Calculated properties

At the GFN1-xTB (tight binding) level, Al5NP4 [Imm2] shows a lowest optical phonon frequency at Γ (imaginary shown as negative) of 93.49 cm-1.